SrIr₂Si₂ in I4/mmm; PBEsol; average DOS within approximately ±0.2 eV of the Fermi level: 0.280 states/eV per atom; GH: 94.24 GPa; VRH-averaged elastic modulus E: 226.8 GPa; single-crystal elastic constant C11: 287.3 GPa; single-crystal elastic constant C12: 110.3 GPa; single-crystal elastic constant C13: 64.26 GPa
InGa₃As₂Sb₂ in Cmm2; PBEsol; GH: 30.82 GPa; VRH-averaged elastic modulus E: 78.03 GPa; Voigt-Reuss-Hill Poisson ratio ν_VRH: 0.266; HV (empirical estimate): 4.653 GPa
(100)-oriented Sr₂Ti₂AsSbOF₂ surface in I4mm, 4.0-Å-thick slab; HSE06; CBM depth below vacuum: 3.03 eV
Ti₄ZnN₃ in P6₃/mmc, C replacing N (C_N) (site 2 of 2), dopant: C, 5.56%; r2SCAN; average DOS within approximately ±0.4 eV of the Fermi level: 0.455 states/eV per atom
Mg2ZrIr3 in P2/m, Hf substituting for Zr, 1 in 8; PBEsol; average DOS within approximately ±0.4 eV of the Fermi level: 0.314 states/eV per atom
(001)-oriented ScPdAg surface in Cmcm, 10.7-Å-thick slab; r2SCAN+SOC; surface formation energy: 1.42 J m-2
(100)-oriented UFe₂Si₂ surface in I4/mmm, 3.9-Å-thick slab; vdW-DF-cx+SOC (remark: doubtful: it includes the strain energy of another functional's geometry); surface formation energy: 2.33 J m-2
ZrTi₅N in Cm; BEEF-vdW; formation energy per atom: -0.49 eV per atom
NaCl-type zirconium monoarsenide; r2SCAN+D3(BJ)-ATM; average DOS within approximately ±0.4 eV of the Fermi level: 0.505 states/eV per atom
W3Ag in Pm-3m, neutral W vacancy, 32-atom cell, W-rich; HSE06 (remark: doubtful: it includes the strain energy of another functional's geometry); formation energy: 2.48 eV
Cu₂SnTe₃ in Cm; LDA; average DOS within approximately ±0.4 eV of the Fermi level: 0.242 states/eV per atom
HfW3N2 in P4mm, neutral W vacancy (site 3 of 3), 24-atom cell; PBEsol; average DOS within approximately ±0.4 eV of the Fermi level: 0.474 states/eV per atom